DFT results

| Formula | Symmetry | System | Method | Remark | Result |
|---|---|---|---|---|---|
| P63mc ZnO containing 1.2×10²¹ cm⁻³ of Cd_Zn substitutional defects (2.78% of Zn sites) | - | non-SOC calculation, ordered array of neutral impurities, host at its undoped r2SCAN lattice constants | r2SCAN meta-GGA | the same calculation in HSE06 missed its lab check | computed E_g(doped) − E_g(undoped), taken between host-like band edges -0.050 eV |
| hydroxylated monoclinic HfO2(-111) (2.3 terminal OH and 2.3 bridging OH per nm²) with adsorbed ClF3 | - | coverage 0.76 per nm², reacted: split into F2Cl (on Hf) and F (on Hf), 1 Cl-F bond opened | r2SCAN+rVV10 | not checked against measurements; other products may be lower | reactive adsorption energy relative to the gas-phase molecule (negative = exothermic) -3.25 eV |
| the gas-phase oxidative addition RhH(CO)3 + SiH2Cl2 → RhH2(SiHCl2)(CO)3 | - | - | ωB97X-D3(BJ) | - | Rh Hirshfeld charge (first reactant) 0.07 e; length of the silicon–hydrogen bond that reacts in the second reactant 1.47 angstrom; Si–H Mayer bond order in the second reactant (reacting bond) 0.94; Hirshfeld atomic charge q(Si) in the second reactant 0.35 e |
| CO adsorbed on hydroxylated wurtzite ZnO(0001), with 5.6 bridging OH per nm² | - | coverage 0.92 per nm², intact | rev-vdW-DF2//r2SCAN+rVV10 | not checked against measurements; the slab has an unscreened polarization field; a bond of the surface opens | adsorption energy (negative if bound) -0.86 eV |
| Al8Mo3 | C2/m, no. 12 | stoichiometric, monoclinic cell with β = 101° | RPBE + transition-state theory with r2SCAN vibrations | the same calculation in r2SCAN missed its lab check on diffusion in compounds; a lower path may exist | Arrhenius activation energy of the c-axis mass-transport diffusion coefficient of Mo (not the tracer coefficient) at 300 °C 4.66 eV; log₁₀(D_c / cm² s⁻¹) for net Mo transport at 100 °C (non-tracer) -63.4; log₁₀(D_c / cm² s⁻¹) for net Mo transport at 300 °C (non-tracer) -41.5; log₁₀(D_c / cm² s⁻¹) for net Mo transport at 400 °C (non-tracer) -35.4 |
| (-111)-oriented monoclinic ZrO2 after surface hydroxylation (4.5 × 10¹⁴ OH/cm² in bridging sites) | - | C atom (bonded to 3 H and C) of intact adsorbed EtSH, 0.75 nm⁻² coverage | HSE06 ΔSCF on r2SCAN+rVV10 geometries | its lab check passed, but had no case like this; at best metastable, as a reacted form is lower | C 1s BE (vs. E_vac of the adsorbate-free surface, one-point calibration to experiment) 290.11 eV |
| pristine Cu(111) compared to a-HfO2 with a surface OH density of 6.7 per nm² | - | initial uptake of bis(cyclopentadienyl)dimethylhafnium after the inhibitor (dimethylamino)trimethylsilane (100 Pa; a layer with a one-molecule gap in each cell wherever it stays), precursor partial pressure 10 Pa | transition-state theory on rev-vdW-DF2//r2SCAN+rVV10 (no better than guessing on published processes) | this method missed its lab check on sticking probabilities; first steps on ideal surfaces, not a film's selectivity; one patch of a glass that a learned potential made; the limits are for a further step that takes 1 s or no time; this approach missed its lab check on selectivity; uptake on Cu(111) may be too high; uptake on HfO2 is rough | lower limit of log10 of the uptake-rate ratio Cu(111)/HfO2 at 150 °C -2.6; lower limit of log10 of the uptake-rate ratio Cu(111)/HfO2 at 250 °C -2.2; upper bound on log10 of the uptake-rate ratio, Cu(111) to HfO2, at 150 °C 3.0; upper bound on log10 of the uptake-rate ratio, Cu(111) to HfO2, at 250 °C 2.6 |
| InGaZnO4 (amorphous) | - | O atom (bonded to 2 In, 1 Ga and 1 Zn; 2.86 Å from the defect) at an O vacancy holding two H (charge 0; as two H on metals; the missing O was bonded to 3 In and 1 Ga; nearest metals Ga at 1.7 Å, In at 2.1 Å, In at 2.3 Å, In at 2.6 Å and Zn at 3.4 Å) | LAK on r2SCAN geometries | such values missed their lab check; a learned potential made the glass; the sign means little, as η is near 1 | ¹⁷O C_Q 1.95 MHz |